We ran HSE06 on an O vacancy near the interface of amorphous SiO2 on amorphous InGaZnO4 (3.1 Å into the amorphous InGaZnO4 from interface 2) (remark: one site in one model; a metastable level; the glass itself may hold the carrier; a lower structure may be missing; this method missed its lab check) and found that its transition level above valence band of amorphous InGaZnO4 (+2/+1) is 2.44 eV.

When V_O–S complex near the a-Al₂O₃/a-InGaZnO₄ interface (at a depth of 6.4 Å in amorphous InGaZnO₄ from interface 1) is calculated with TASK (remark: one site in one model; its depth differs with its charge; the same calculation in HSE06 missed its lab check), the transition level above valence band of amorphous InGaZnO4 (+2/0) is 1.25 eV.